DFT results

- initially clean monoclinic ZrO2(-111) with 3.0 HF per nm² adsorbed, reaction HF(g) → HF(surface, split or whole), 1.33 nm² slab cell: RPBE//r²SCAN+rVV10 (remark: not checked against measurements; a rebuilt layer, which a real surface needn't reach) cumulative average reaction energy up to this coverage, starting from zero -1.27 eV, average ΔE of reaction over the coverage range from 1.5 per nm² to the present coverage -1.24 eV
- amorphous InGaZnO4 cooled from the melt at 3 K/ps, O atom (bonded to 2 In and 2 Zn; 2.46 Å from the defect) at an O vacancy holding two H (charge 0; as two H on metals; the missing O was bonded to 2 In and 1 Zn; nearest metals In at 2.0 Å, In at 2.1 Å, Zn at 2.2 Å, Ga at 2.9 Å and Zn at 3.3 Å): HSE06 on r²SCAN geometries (remark: such values missed their lab check; a learned potential made the glass) ¹⁷O QCC (C_Q) -4.26 MHz
- Ti(NH2)I(a) → Ti(NH)I(a) + H(a) on TiN(100)-N/Ti: optB88-vdW//rev-vdW-DF2 (remark: this method puts whole depositions too far uphill) reaction energy at infinite separation of the adsorbed species 0.57 eV
- elemental silicon, S-Cl pair (S_Si–Cl_i), charge 0, spin 1/2, about Cs symmetry, nucleus: S with 2 Si at 2.18 Å, part of the defect, 3.28 Å from the atom with the most spin: r²SCAN on HSE06 geometries (remark: the sign means little, as η is near 1) CQ(³³S) -20.9 MHz
- monoclinic gallium sesquioxide, Cu in an interstitial position (Cu_i), growth conditions chosen to minimise the dopant's formation energy, Cu chemical potential 0 eV referenced to the element: r²SCAN with HSE06 band edges (remark: a lower state may be missing; not checked against measurements) E_form at the VBM (q = +2) -1.68 eV, E_form at the VBM (q = +1) -0.39 eV, ΔHf (EF = E_VBM + Eg/2) 1.71 eV
- gas-phase reaction Ge(OEt)4 + H2O → Ge(OH)(OEt)3 + EtOH: PBE0-D3(BJ) (remark: not checked against measurements; the barrier from the reactants' complex may be much higher) enthalpy of activation, ΔH‡, at T = 298 K for a single step, with separated reactants as the zero of enthalpy 47.1 kJ/mol, entropy change from separated reactants to the transition state of one step (298 K, 1 bar) -165 J/(mol K)
- reactant complex of the gas-phase oxidative addition MoCp2 + SiH2Cl2 → MoH(SiHCl2)Cp2, 2S+1 = 3: r²SCAN-D4//ωB97X-D3(BJ) (remark: not checked against measurements) relative enthalpy at 298 K (vs. separated reactants) -13.7 kJ/mol
- isolated neutral Ne–Zr atom pair, lowest electronic state located, positive if the negative end points away from Zr: scalar-relativistic r²SCAN dipole moment at a separation of 0.5 Å 3.13 D, dipole moment at a separation of 0.6 Å 0.16 D, dipole moment at a separation of 0.7 Å 1.10 D, dipole moment at a separation of 0.8 Å 0.44 D, dipole moment at a separation of 0.9 Å -0.04 D, dipole moment at a separation of 1 Å -0.73 D
- I adatom on Si-terminated NbSi2(10-12): r²SCAN+rVV10//rev-vdW-DF2 (remark: the same calculation in rev-vdW-DF2 missed its lab check) adsorption energy (negative values indicate binding) -2.89 eV, formation energy with HI(g) and H2(g) as reference states -1.80 eV
- isolated neutral Cr–Ni atom pair, lowest-energy electronic solution found, vs. two non-interacting atoms: scalar-relativistic LDA (remark: not checked against measurements) interaction energy ΔE_int at 2 Å -2.662 eV
- amorphous Al2O3 with 7.2 OH per nm², reaction O-H* + MoO2Cl2 → O-MoO2Cl* + HCl at a full inhibitor layer of iodoethane (bound by EtI + H* → C2H5* + HI; 4.5 per nm²), less one molecule per cell,, 1.11 nm² cell: r²SCAN+rVV10 (remark: not checked against measurements; one patch of a glass that a learned potential made; the slab has a lower form) apparent barrier (transition state vs. separated reactants) -0.43 eV, activation barrier relative to the adsorbed state 0.75 eV, ΔE_rxn (separated reactants → adsorbed products) -0.80 eV, ΔE_rxn (separated reactants → separated products) -0.46 eV
- ferroelectric LiNbO3 (space group R3c), Al on Nb's site, with the pure elements as reservoirs: r²SCAN with HSE06 band edges (remark: not checked against measurements) ΔHf (EF = E_VBM + Eg/2) 2.71 eV, defect charge state q (EF at midgap) -2 e